Computed values

Fe4Ni3Pt3Cu2 (I4/mmm)
functional: GAM
remark: doubtful: it includes the strain energy of another functional's geometry
heat of formation: -0.10 eV per atom

Al₂PtCo₂IrTi₂ (P4̄m2, no. 115), neutral Co_Al, supercell size: 32 atoms, reference: pure elements
functional: PBEsol
formation enthalpy: 1.94 eV

Pd₄Sr₂As₃Sb (P4̄m2, no. 115), neutral V_Sr, supercell size: 30 atoms, reference: pure elements
functional: PET-MAD-S 1.6 (machine-learned potential)
formation enthalpy: 3.84 eV

PtZn3 (Pmmn), (100) surface, 4.4 Å film
functional: MACE-MPA-0 (machine-learned potential)
surface energy σ: 0.81 J m-2

FeMnS₂ (P4̄m2, no. 115), two-dimensional structure, 4L
functional: r2SCAN+D3(BJ)
DOS within ~0.2 eV of EF: 0.889 states/eV per atom
spin polarization P close to the Fermi level: -6.68 %
largest single-site spin moment (m_max): 3.644 μB

(100)-oriented RuO₂ surface (C2/m, no. 12), 6.9 Å thick film
functional: PBEsol
work function: 5.65 eV
observed: RuO2 (P42/mnm): work function 5 eV (approximate, electrode)

Cd2Zn3S3Se2 (Imm2)
functional: PBEsol
atomic volume: 22.5 Å^3/atom

zincblende AlP
functional: LDA
atomic volume: 20.1 Å^3/atom

Sn₅Zn₂MgO₈ (Pmm2, no. 25)
functional: rVV10
hole eff. mass (directional harmonic avg.): 1.455 m_e
enthalpy of mixing ΔH_mix from the P4mm end members Mg₃Sn₅O₈ and Zn₃Sn₅O₈: 0.102 meV per atom

Ti₃GeN (Cmcm, no. 63), neutral Nᵢ, 30 atoms/cell
functional: optPBE-vdW
DOS within ~0.4 eV of EF: 0.556 states/eV per atom

AgAuCa₄N₂ (Amm2, no. 38)
functional: SevenNet-l3i5+D3(BJ) (machine-learned potential)
bulk modulus: 60 GPa

Re₂Hf (P6₃/mmc, no. 194)
functional: PBEsol
atomic volume: 16.9 Å^3/atom

Pt₃Ge₂ (Cmcm, no. 63), Zr_Pt (10-fold site), 1-in-18 replacement
functional: MACE-MPA-0 (machine-learned potential)
substitution energy: -0.55 eV

ReU₃O₁₂ (Im3̄m, no. 229)
functional: GAM
heat of formation: -2.32 eV per atom

delafossite ScCuO2 (R-3m), Fe substituting for Cu, 1 in 7
functional: PBEsol+SOC
total spin magnetic moment of the cell: 2.998 μB
largest single-site spin moment (m_max): 2.894 μB
largest orbital moment magnitude on any atom: 1.424 μB

La₄Ge₃ (I4̄3d, no. 220), neutral Geᵢ, 28 atoms/cell
functional: HSE06
DOS within ~0.4 eV of EF: 0.320 states/eV per atom

(112̄0)-oriented GaV₄GeC₂ surface (P6̄m2, no. 187), 7.3 Å thick film
functional: r2SCAN
average nearest-neighbour interatomic distance: 2.121 Å
z_max − z_min of the slab's atomic positions: 6.370 Å
separation of the closest pair of atoms: 1.903 Å

Co3Ni4Al7 (Pm), neutral C interstitial, 28-atom cell
functional: LDA
DOS within ~0.4 eV of EF: 0.490 states/eV per atom

CrAl, (110) film, about 11 Å thick
functional: PBEsol
remark: doubtful
net magnetization: 0.22 μB per atom

AlCo₂FeC (P2/m, no. 10), Mn_Fe, 1-in-6 replacement
functional: r2SCAN
length of lattice vector a: 3.736 Å
b lattice parameter: 3.760 Å
lattice parameter c: 3.758 Å
avg. dopant–NN distance (2 neighbors): 1.874 Å
relative change in volume per atom: 0.274 %

Sr2Ga3Al (P-6m2), Sn substituting for Ga (site 2 of 3), 1 in 12
functional: PET-OMat-S (machine-learned potential)
substitution energy: -0.23 eV

WZr₃N₆ (Cmc2₁, no. 36), neutral V_W, 40 atoms/cell
functional: HSE06
calculated largest gap near EF: 1.886 eV
calculated highest occupied to lowest unoccupied eigenvalue gap: 1.886 eV

Al₅Ga₂As₇ (Cm, no. 8), neutral Asᵢ, supercell size: 42 atoms, reference: pure elements
functional: r2SCAN
formation enthalpy: 3.70 eV

2H-AlCuO₂, Mn_Cu, 1-in-8 replacement
functional: PBEsol
substitution energy: 0.27 eV